Computed values

Within DFT (PBEsol), GeMoF6 (R-3, No. 148) is found to have a net magnetic moment of 0.25 μB/atom. Co (Fm-3m) (-2% uniaxial strain along [001]) was studied in HISS, where its net magnetic moment equals 1.76 μB/atom. Experimentally, unstrained Co (fcc, Fm-3m) has a saturation moment per atom of 1.74 μB (saturation magnetization). Within DFT (PBEsol), CuAlCo5 (I4mm, No. 107) ((001) biaxial strain, ε = +1.6%) is found to have a net magnetic moment of 0.93 μB/atom. Within r2SCAN meta-GGA, Co5Cr (Cmmm, No. 65) is found to have a net magnetic moment of 1.48 μB/atom.